cobalt(II) aluminate in P4122 / r2SCAN+U+rVV10 / net magnetic moment μ: 0.0 μB per atom
Ac6N5F in C2/m / DFT-PBEsol / net magnetic moment μ: 0.0 μB per atom
silver molybdenum oxide Ag2MoO5 in P-1 / r2SCAN+U / net magnetic moment μ: 0.0 μB per atom
LiScU2O4Cl8 in C2/m / r2SCAN+rVV10 / net magnetic moment μ: 0.0 μB per atom
Zr24Au10C12PS in P21/m / DFT-r2SCAN (remark: the magnetic order is undecided) / net magnetic moment μ: 0.0 μB per atom
hafnium zinc silicide HfZnSi in I4/mmm / DFT (LDA) / net magnetic moment μ: 0.0 μB per atom
zinc molybdenum nitride Zn3MoN4 in P63mc / DFT-HSE06 / net magnetic moment μ: 0.0 μB per atom
TiIrGe in F-43m / DFT-r2SCAN / net magnetic moment μ: 0.0 μB per atom
lanthanum platinum oxide La2Pt2O5 in P42/m / DFT-r2SCAN / net magnetic moment μ: 0.0 μB per atom
LiBiO2(OH)2 in P21/c / r2SCAN+D4 / net magnetic moment μ: 0.0 μB per atom
aluminium antimonide in F-43m / DFT-HSE06 / net magnetic moment μ: 0.0 μB per atom
Y2NiSi3Se in Cmcm / DFT-r2SCAN / net magnetic moment μ: 0.0 μB per atom
Ba2BiRhO5 in Cmcm / r2SCAN+rVV10 / net magnetic moment μ: 0.0 μB per atom
tantalum selenide TaSe5 in Cmcm / r2SCAN+rVV10 / net magnetic moment μ: 0.0 μB per atom
mercury cadmium platinum oxide Hg8Cd7PtO16 in P21/c / DFT-HSE06 / net magnetic moment μ: 0.0 μB per atom
TiGe23N32 in R-3m / r2SCANh / net magnetic moment μ: 0.0 μB per atom
Ni2SiO4 in Fd-3m / r2SCAN+U / net magnetic moment μ: 0.0 μB per atom
Ca4Ag4BAs3S12 in R3 / DFT-r2SCAN / net magnetic moment μ: 0.0 μB per atom
SrLaHfIrO6 in Pc / DFT-r2SCAN / net magnetic moment μ: 0.0 μB per atom
barium yttrium germanide Ba2Y3Ge4 in Pnma / DFT-r2SCAN / net magnetic moment μ: 0.1 μB per atom
AgCdBeBS4 in I-4 / r2SCAN+rVV10 / net magnetic moment μ: 0.0 μB per atom
thorium nickel antimonide Th3Ni3Sb4 in I-43d / r2SCAN+rVV10 / net magnetic moment μ: 0.0 μB per atom
Ba6Y6CoPd24Zn8 in Pm-3m / DFT-r2SCAN (remark: the magnetic order is undecided) / net magnetic moment μ: 0.0 μB per atom
La21As16Te8 in P-3m1 / r2SCAN+rVV10 / net magnetic moment μ: 0.0 μB per atom
BaLaSb in I4/mmm / r2SCAN+rVV10 (remark: the magnetic order is undecided) / net magnetic moment μ: 0.3 μB per atom
barium platinate in Pm-3m / DFT-r2SCAN / net magnetic moment μ: 0.0 μB per atom
Pd4Au3In intermetallic in P4/mmm / DFT-r2SCAN / net magnetic moment μ: 0.0 μB per atom
magnesium zirconium nitride MgZr6N8 in Fm-3m / DFT-PBEsol / net magnetic moment μ: 0.0 μB per atom
yttrium niobium oxide Y3NbO7 in R-3m / DFT-r2SCAN / net magnetic moment μ: 0.0 μB per atom
stannous phosphite in Cc / DFT-r2SCAN / net magnetic moment μ: 0.0 μB per atom
ZrSnO4 in P2/c / DFT-PBEsol / net magnetic moment μ: 0.0 μB per atom
cadmium orthovanadate in P4332 / r2SCAN+U / net magnetic moment μ: 0.0 μB per atom